{"compound": "an O vacancy with added F near the interface of monoclinic HfO2(001) on amorphous SiO2", "system": "0.8 Å into the monoclinic HfO2 from interface 2", "method": "DFT (r2SCAN)", "remark": "one site in one model; includes a wider rearrangement of the stack; the same calculation in HSE06 missed its lab check", "CTL (0/-1) relative to the m-HfO2 VBM [eV]": 4.48}